Computed values

r2SCAN+rVV10 predicts that selenium(VI) oxide (Ama2, orthorhombic) has a net magnetization of 0.00 μ_B/atom.

DFT-r2SCAN predicts that Chevrel-phase Mo6NaSe8 has a net magnetization of 0.00 μ_B/atom.

DFT-r2SCAN gives stannite-type CdCu2SiTe4 a net magnetization of 0.00 μ_B/atom.

HSEsol predicts that Ga2SiTe (I-42d, tetragonal) has a net magnetization of 0.00 μ_B/atom.

DFT-r2SCAN predicts that Sr2HCl2F (P4/nmm, tetragonal) has a net magnetization of 0.00 μ_B/atom.

DFT-r2SCAN gives Al9Mn3Ca (C2/m, monoclinic) a net magnetization of 0.00 μ_B/atom.

DFT-r2SCAN gives WAlB (Cmcm) a net magnetization of 0.00 μ_B/atom.

DFT-r2SCAN gives Ga2Fe3Si4 (Cmcm, orthorhombic) a net magnetization of 0.00 μ_B/atom.